LAK on r2SCAN geometries gives a Ga atom (bonded to 4 O; to 5 O without the defect; 3.86 Å from the defect) at interstitial H (charge -1; as a hydroxyl; nearest metals Ga at 2.3 Å, Ga at 2.3 Å, Ga at 2.7 Å, In at 2.8 Å and In at 2.9 Å) in In-Ga-Zn oxide (amorphous, 2:3:1 metal atomic ratio) (remark: such values missed their lab check; a learned potential made the glass; metals trap two of the electrons, and in HSE06 such forms are almost never as stable as charge +1) a C_Q(⁷¹Ga) of 12.3 MHz.